Computed values

| formula | space group | theory | excess enthalpy over a mechanical mixture of Cm Mg2CuInSe4 and Cm Cd2CuInSe4 [meV per atom] |
|---|---|---|---|
| InCuCdMgSe4 | Cm | DFT-HSE06 | -0.166 |